Computed values

crystal & symmetry & method & remark & highest zone-center phonon frequency [cm⁻¹] \\
\hline
Pb3ZnS4 & Amm2 & PBEsol & without LO-TO splitting & 281 \\